Simulation summary

Q: What does r²SCAN give for the point defect Si_Ge (site 2 of 3) in wollastonite-type calcium metagermanate (substitution level 1/6) (remark: doubtful: the cell isn't fully relaxed)?
A: The calculated largest eigenvalue gap in the neighborhood of the Fermi level is 4.330 eV and the calculated energy separation between the highest filled and lowest empty states is 4.330 eV.

In the lab, undoped Cu2HgGeS4 (high-temperature orthorhombic, Pmn21) shows a band gap of 1.6 eV.
Task: estimate the HISS result for the point defect Ta_Cu in stannite Cu2HgGeS4 (substitution level 1/8).
Answer: calculated largest eigenvalue gap in the neighborhood of the Fermi level 1.078 eV and calculated energy separation between the highest filled and lowest empty states 1.078 eV

Q: What does HSE06 give for Sr substituting for K (site 1 of 2) in K2TlAsCl6 (R3) (1 in 6)?
A: The calculated largest eigenvalue gap in the neighborhood of the Fermi level is 1.745 eV, the calculated energy separation between the highest filled and lowest empty states is 0.846 eV, the total spin magnetic moment of the cell is 1 μ_B and the max. atomic spin moment m_s is 0.430 μ_B.

Measurements on undoped TeO2 (amorphous) find an optical gap of 3.37 eV.
Task: estimate the WC result for the point defect P_O (next to 1 Te) in γ-tellurium(IV) oxide (12.5% P-doped).
Answer: calculated largest eigenvalue gap in the neighborhood of the Fermi level 1.120 eV and calculated energy separation between the highest filled and lowest empty states 0.212 eV

Q: What does DSH give for the point defect Sr_Ba in tetragonal Ba2CoSi2O7 (25% Sr-doped)?
A: The calculated largest eigenvalue gap in the neighborhood of the Fermi level is 6.910 eV, the calculated energy separation between the highest filled and lowest empty states is 6.910 eV, the total spin magnetic moment of the cell is 6 μ_B and the max. atomic spin moment m_s is 2.741 μ_B.

Q: What does sX-LDA give for monoclinic VAl2Cl8 (C2/c)?
A: The calculated largest eigenvalue gap in the neighborhood of the Fermi level is 5.171 eV, the calculated energy separation between the highest filled and lowest empty states is 5.171 eV and the max. atomic spin moment m_s is 2.745 μ_B.

Q: What does LDA give for monoclinic ordered W0.75Mo0.25S0.5Se1.5 (Cm)?
A: The calculated largest eigenvalue gap in the neighborhood of the Fermi level is 0.905 eV and the calculated energy separation between the highest filled and lowest empty states is 0.905 eV.

Task: estimate the HSE06 result for Ta substituting for Y in β-Y2Si2O7 (C2/m) (1 in 6).
Answer: calculated largest eigenvalue gap in the neighborhood of the Fermi level 4.485 eV, calculated energy separation between the highest filled and lowest empty states 1.791 eV, total spin magnetic moment of the cell 2 μ_B and max. atomic spin moment m_s 1.052 μ_B